We ran optB88-vdW on cubic Nb₄SbSe₈ in F4̄3m, #216 (remark: doubtful: it includes the strain energy of another functional's geometry) and found that its heat of formation is -0.69 eV per atom.

We ran rev-vdW-DF2 on orthorhombic AlGaSe₃ in Cmc2₁, #36 and found that its heat of formation is -0.64 eV per atom.

We ran hybrid DFT (HSE06) on tetragonal ordered MgS₀.₂Te₀.₈ in I4̄m2, #119 and found that its heat of formation is -1.12 eV per atom.

When TaRhCuNi3 in R3m is calculated with DFT (r2SCAN), the heat of formation is -0.24 eV per atom.